DFT results

Mo₃Bi₂O₁₂ (P2₁/c) was studied in HSE06, where its net magnetization equals 0.00 μB/atom.

Within HSE06, Na2SiTeO6 (R3) is found to have a net magnetization of 0.00 μB/atom.

Within r²SCAN+rVV10, GaSr₂Br (Cmcm) is found to have a net magnetization of 0.07 μB/atom.

Within HSEsol, TcCd₇Ag₁₆Si₈O₃₂ (P1) (remark: the magnetic order is undecided) is found to have a net magnetization of 0.05 μB/atom.

Within r2SCAN, Pd4GaGe (Pnma) is found to have a net magnetization of 0.00 μB/atom.

Within r²SCAN+D4, Ta₃SiTe₆ (Pnma) is found to have a net magnetization of 0.00 μB/atom.

Within r2SCAN, AcMnO3 (Pm-3m) is found to have a net magnetization of 0.80 μB/atom.

In₂Ba₄Te₂Se₅ (P4/mbm) was studied in r2SCAN, where its net magnetization equals 0.00 μB/atom.

ZrIn (P4/mmm) was studied in r²SCAN+rVV10, where its net magnetization equals 0.00 μB/atom.

Within r²SCAN+U, MnGeO4 (I41md) is found to have a net magnetization of 0.00 μB/atom.

Nb₁₅RhN₁₆ (Fmm2) was studied in r2SCAN (remark: the magnetic order is undecided), where its net magnetization equals 0.03 μB/atom.

Zr₁₅LaCa₁₆O₄₈ (P-1) was studied in r²SCAN0 (remark: the magnetic order is undecided), where its net magnetization equals 0.01 μB/atom.